Computed values

Compound & Space group & System & Functional & Quadrupole coupling eQVzz/h of ⁶⁹Ga [MHz] & Net spin on the atom (in its Voronoi cell) [electrons] \\
\hline
hexagonal gallium(III) nitride & - & Mg atom occupying a Ga lattice site neighboring a Li atom occupying a Ga lattice site, charge -1, spin 1, about Cs symmetry, nucleus: Ga with 4 N at 1.90 to 1.96 Å, 3.93 Å from the atom with the most spin, mean of 2 alike & PBEsol on HSE06 geometries & 15.5 & -0.002 \\
beta-gallia & C2/m, #12 & Sn atom occupying a Ga lattice site neighboring a Mg atom occupying a Ga lattice site, charge +1, spin 1/2, on the Ga site with 6 O at a mean 2.00 Å and the Ga site with 6 O at a mean 2.00 Å, about C1 symmetry, nucleus: Ga with 6 O at 1.93 to 2.09 Å, 2.09 Å from the atom with the most spin & DD-PBE0 on HSE06 geometries & 19.2 & -0.006 \\